Simulation summary

Q: What does r²SCAN+rVV10 give for AuTeBr7 (No. 2)?
A: The energy of formation is -0.28 eV per atom.

Q: What does DFT (r2SCAN) give for TmAsS (Pnma)?
A: The energy of formation is -1.76 eV per atom.

Q: What does DFT (PBE) give for T2-V5SiB2?
A: The energy of formation is -0.70 eV per atom.

Task: estimate the r²SCAN+rVV10 result for GaTaO4 (No. 12).
Answer: energy of formation -2.71 eV per atom

Q: What does DFT (r2SCAN) give for Pa8Ni6Sn (No. 148)?
A: The energy of formation is -0.28 eV per atom.

Task: estimate the DFT (PBE) result for CsFeO2 (No. 92).
Answer: energy of formation -1.50 eV per atom

Task: estimate the DFT (PBE) result for Lu2RuZn (No. 225).
Answer: energy of formation -0.38 eV per atom

Measurements on BaSO4 (Pnma) find a formation enthalpy of -1473.2 kJ/mol (298 K).
Task: estimate the DFT (PBE) result for BaSO4 (No. 141).
Answer: energy of formation -2.17 eV per atom

Task: estimate the DFT (PBEsol) result for K3Ag(CN)3 (No. 2).
Answer: energy of formation -0.03 eV per atom

Task: estimate the r²SCAN+rVV10 result for BeTi2N3 (No. 160).
Answer: energy of formation -1.65 eV per atom

Q: What does r²SCAN+rVV10 give for KCaBr3 (No. 63)?
A: The energy of formation is -2.21 eV per atom.

Q: What does r²SCAN+rVV10 give for RbSb2O5F (I-4m2)?
A: The energy of formation is -1.89 eV per atom.